With r2SCAN, we obtain for a Zn atom (with a share of the trapped electrons; neighbours O at 1.91 and 1.93 Å; nearest metal In at 2.61 Å; 1.48 Å from the defect) at an O vacancy with one H 3.6 Å away (charge -1; as H on metal; the missing O was bonded to 2 In and 1 Ga; the metals nearest to the vacant site are Zn at 1.5 Å, In at 1.9 Å, Zn at 2.1 Å, Zn at 2.6 Å and Ga at 3.0 Å) in non-crystalline InGaZnO4 formed by cooling at 270 kelvin per picosecond (remark: a learned potential made the glass; metals trap two of the electrons, and in HSE06 such forms are almost never as stable as charge +1; includes a lasting rearrangement of the glass) an additional s electron count in the atom's sphere compared with its defect-free value of 0.12. Calculations on an In atom (with a share of the trapped electrons; neighbours O at 2.10, 2.25, 2.26 and 2.44 Å; nearest metal In at 3.04 Å; 1.68 Å from the defect) at an O vacancy (charge 0; the missing O was bonded to 4 In; nearest metals In at 1.7 Å, In at 2.3 Å, In at 2.6 Å, In at 2.7 Å and Ga at 2.9 Å) in amorphous InGaO_x (In/Ga = 3/1) with r2SCAN (remark: a learned potential made the glass; it may ionize in a larger cell) yield an additional s electron count in the atom's sphere compared with its defect-free value of 0.18. With r2SCAN, we obtain for an In atom (with a share of the trapped electrons; neighbours O at 2.05, 2.12 and 2.35 Å; nearest metal In at 2.77 Å; 2.67 Å from the defect) at interstitial H (charge -1; as a hydroxyl; nearest metals Zn at 2.4 Å, Zn at 2.5 Å, In at 2.7 Å, In at 2.8 Å and In at 3.0 Å) in amorphous InZnO_x (In/Zn = 2/1) (remark: a learned potential made the glass; metals trap two of the electrons, and in HSE06 such forms are almost never as stable as charge +1; includes a lasting rearrangement of the glass) an additional s electron count in the atom's sphere compared with its defect-free value of 0.15. Calculations on a Ga atom (with a share of the trapped electrons; neighbours O at 1.90, 1.92 and 1.92 Å; nearest metal Ga at 3.08 Å; 1.56 Å from the defect) at an O vacancy with one H 2.6 Å away (charge -1; as H on metal; the missing O was bonded to 2 In and 1 Ga; the metals nearest to the vacant site are Ga at 1.6 Å, In at 1.9 Å, In at 2.0 Å, Ga at 3.6 Å and In at 3.7 Å) in amorphous InGaO_x (In/Ga = 1/1) with r2SCAN (remark: a learned potential made the glass; metals trap two of the electrons, and in HSE06 such forms are almost never as stable as charge +1) yield an additional s electron count in the atom's sphere compared with its defect-free value of 0.10. With r2SCAN, we obtain for a Ga atom (with a share of the trapped electrons; neighbours O at 1.84, 1.84 and 1.99 Å; nearest metal In at 2.54 Å; 4.52 Å from the defect) at interstitial H (charge -1; as a hydroxyl; nearest metals Ga at 2.5 Å, In at 2.7 Å, Ga at 3.1 Å, In at 3.2 Å and Ga at 3.2 Å) in amorphous InGaO_x (In/Ga = 1/2) (remark: a learned potential made the glass; the structure isn't a minimum in HSE06; metals trap two of the electrons, and in HSE06 such forms are almost never as stable as charge +1; includes a lasting rearrangement of the glass) an additional s electron count in the atom's sphere compared with its defect-free value of 0.10. With r2SCAN, we obtain for a Ga atom (with a share of the trapped electrons; neighbours O at 1.83, 1.89 and 1.95 Å; nearest metal Ga at 2.52 Å; 1.42 Å from the defect) at an O vacancy (charge 0; the missing O was bonded to 3 Ga; nearest metals Ga at 1.4 Å, Ga at 1.8 Å, Ga at 2.2 Å, Ga at 2.8 Å and Ga at 3.0 Å) in Ga2O3 with an amorphous structure (remark: a learned potential made the glass) an additional s electron count in the atom's sphere compared with its defect-free value of 0.10. Calculations on a Ga atom (with a share of the trapped electrons; neighbours O at 1.88, 1.91, 2.03 and 2.16 Å; nearest metal Ga at 2.44 Å; 1.58 Å from the defect) at an O vacancy (charge 0; the missing O was bonded to 1 In and 2 Ga; nearest metals Ga at 1.6 Å, Ga at 1.8 Å, In at 2.5 Å, Ga at 3.0 Å and Zn at 3.2 Å) in amorphous 1:3:2 indium-gallium-zinc oxide with r2SCAN (remark: a learned potential made the glass) yield an additional s electron count in the atom's sphere compared with its defect-free value of 0.08. Calculations on a Ga atom (with a share of the trapped electrons; neighbours O at 1.88, 1.91 and 1.93 Å; nearest metal In at 2.66 Å; 1.38 Å from the defect) at an O vacancy (charge 0; the missing O was bonded to 1 In and 2 Ga; nearest metals Ga at 1.4 Å, In at 2.0 Å, Ga at 2.7 Å, Ga at 2.9 Å and Ga at 3.3 Å) in amorphous InGaO_x (In/Ga = 1/5) with r2SCAN (remark: a learned potential made the glass) yield an additional s electron count in the atom's sphere compared with its defect-free value of 0.12.